Computed values

Formula & Space group & Functional & Result \\
\hline
Rb3Bi2Br3Cl6 & P321 & r2SCAN+rVV10 shifted to the HSE06 gap & long-wavelength limit of the optical refractive index n_∞ 1.92; high-frequency dielectric constant 3.70; n at 589 nm 2.01; long-wavelength birefringence 0.026; refractive-index anisotropy at 589 nm 0.034; Abbe number 14 \\
SnCaLi & P-6m2 & r2SCAN & ρλ along the worst axis 47.5 ×10⁻¹⁶ Ω m² \\
SnZrSr2O6 & Fm-3m & r2SCAN & modulus of rigidity 97.4 GPa; Young modulus 245 GPa; ν 0.26; calculated density 5.79 g/cc; bulk modulus (K) 168 GPa; universal anisotropy index A^U 0.15 \\
Ir2Mg2P & P4/mbm & r2SCAN & interband ε_2 averaged over 800–2500 nm 22 \\
Ce2CaI6 & C2/m & r2SCAN+rVV10 & average net Bader charge per Ca atom 1.51 e; average net Bader charge per Ce atom 1.40 e; average net Bader charge per I atom -0.72 e \\
Y5Zn2Te & I4/mcm & r2SCAN & partial DOS of Y 4d states at E_F per eV and Y atom 0.84; partial DOS of Zn 3d states at E_F per eV and Zn atom 0.017; partial DOS of Te 5s states at E_F per eV and Te atom 0.010; partial DOS of Te 5p states at E_F per eV and Te atom 0.050 \\
SrCu2Zn & Pmmn & r2SCAN & unscreened Drude plasma frequency ħω_p 5.65 eV; minimum unscreened plasma energy over polarizations 2.77 eV; lowest plasmon energy 10.24 eV; plasmonic figure of merit −ε′/ε″ at 633 nm 1.2; solar absorptance of an opaque sample 28 %; luminous transmittance T_lum for a 10 nm thin film 44 % \\
ScRuPdSn & F-43m & r2SCAN & magnetisation μ_0M 0.027 T; degree of spin polarisation at the Fermi energy -6 % \\
SnAu2Cu2 & P4/mbm & r2SCAN & imaginary dielectric function ε_2 (interband only) at 3 eV 11; imaginary dielectric function ε_2 (interband only) at 5 eV 4.9 \\
UCs2TeI5 & I4mm & r2SCAN+U & electron density-of-states effective mass 6.6 m_0; effective density of states in the conduction band at 300 K 4.2e+20 per cm³; energy of the next same-spin conduction band above the lowest conduction band 0.00 eV; hole effective mass m_p* 1.6 m_0; hole density-of-states effective mass 2.9 m_0; valence-band effective DOS at 300 K 1.2e+20 per cm³ \\
KAuNpS3 & Cmcm & r2SCAN+rVV10 & conduction-band effective mass 4.60 m_0 \\
NiSr2As3 & Fmmm & r2SCAN & volume 23.9 Å³ per atom \\